Simulation summary

Crystal & Space group & Case & Method & Lowest optical phonon at the zone centre (negative if imaginary) [cm⁻¹] \\
\hline
GeSi6C & R3m & +2.4% uniaxial strain along [1-100] & PET-OMat-S (machine-learned potential) & 85.57 \\